r2SCAN+rVV10 run on Si36O75H6 model of amorphous SiO2 with a 1:6 OH-to-Si ratio, reaction Si-OH + H2S → Si-SH + H2O of one molecule with one Si-OH bond, for a single site chosen for its low-energy transition state, bond length 1.61 Å, the Si under attack bound to 4 O and the departing O to 1 H and 1 Si at 125° to that bond (remark: not checked against measurements; the glass is a bond-switching model) finished: relative energy ΔE of the reactant complex (free gas + empty glass = 0) = -0.42 eV
r2SCAN+rVV10 run on short-circuited TiC(110)/Hf0.5Zr0.5O2(001)/TiC(110) capacitor with a ferroelectric Pca2_1 film, 8 cation planes thick, ordered alloy, rock-salt TiC strained to fit the film, single domain, polarization counted from cubic fluorite, planes counted from the interface that the polarization points away from (remark: not checked against measurements; an electrode reconstructed; an interface reacted) finished: PDOS of cation plane 1 at the Fermi level = 0.026 per eV per cation, PDOS of cation plane 2 at the Fermi level = 0.0013 per eV per cation, PDOS of cation plane 3 at the Fermi level = 0.00010 per eV per cation, PDOS of cation plane 4 at the Fermi level = 1.3e-05 per eV per cation, PDOS of cation plane 5 at the Fermi level = 4.5e-05 per eV per cation, PDOS of cation plane 6 at the Fermi level = 0.00071 per eV per cation
HSE06 ΔSCF on r2SCAN+rVV10 geometries run on amorphous Al2O3 bearing 7.2 OH groups per square nanometer, Hf atom (in C16H41HfN4; bonded to 4 N, and to O of the surface) of reacted Hf(NEt2)4 (turned into C16H41HfN4 (with H from the slab, on O)), adsorbed at a surface density of 0.45 × 10¹⁴ per cm² (remark: its lab check passed, but had no case like this; one small patch, and a learned potential made the glass; the surface is metastable, as it has a lower form; its calibration, in a metal, may not carry over; other products may be lower; less sure for a transition metal in a compound) finished: Hf 4f7/2 binding energy (referenced to the vacuum level of the adsorbate-free surface, calibrated to one measured line) = 20.03 eV
DD-r2SCAN run on monoclinic hafnia (#14), defect pair of Ta replacing Hf and La replacing Hf (Ta_Hf–La_Hf), global-minimum configuration found for each charge state (remark: not checked against measurements) finished: V_rel (q = -1, EF = VBM) = 12.7 Å³, relaxation volume at charge -1, Fermi level at the bottom of the conduction band = 11.5 Å³